DFT results

r2SCAN predicts that Re<sub>4</sub>BC in P-6m2 has a theoretical density of 18.11 g/cm^3, an E<sub>hull</sub> (compound itself excluded from the hull) of 7 meV/atom, an E<sub>coh</sub> of 7.50 eV atom⁻¹ and a total density of states (TDOS) at E<sub>F</sub> of 0.30 per eV per atom.